Calculated properties

Formula & System & Theory & Remark & Segregation energy from the film's middle (negative if favorable) [eV per Gd] \\
\hline
vacuum-separated ZrO$_{2}$ (100) slab containing 6 cation planes and constructed from the non-centrosymmetric orthorhombic structure (space group Pca2_1) & clean 1×2 slab, polar direction c, 1 V_O and 2 substitutional Gd on Zr sites per 51 Å² cell, dopants in cation layer 2 (surface = 1) & LDA on r²SCAN+rVV10 geometries & the same calculation in r2SCAN+rVV10 missed its lab check; the doped film is only metastable; the doped film is only metastable with the dopants in the middle & -0.182 \\
free-standing (001) slab of monoclinic (P21/c) HfO$_{2}$ with 6 cation layers & 2×1 cell, bare, doped with 2 Gd for Hf and 1 O vacancy per 53 Å² cell, dopants in the second cation layer & LDA on r²SCAN+rVV10 geometries & the same calculation in r2SCAN+rVV10 missed its lab check; includes a move of the O vacancy to the surface; the doped film is only metastable with the dopants in the middle & -0.573 \\
a free-standing (101) film of 6 cation layers cut from tetragonal (P42/nmc) Hf0.5Zr0.5O2 & indexed on a 3.6 × 3.6 × 5.2 Å cell, Hf and Zr in alternate planes, bare, doped with 2 Gd for Hf and 1 O vacancy per 45 Å² cell, dopants in the outermost cation layer & r²SCAN on r²SCAN+rVV10 geometries & the same calculation in r2SCAN+rVV10 missed its lab check; the doped film is only metastable; the doped film is only metastable with the dopants in the middle & -0.704 \\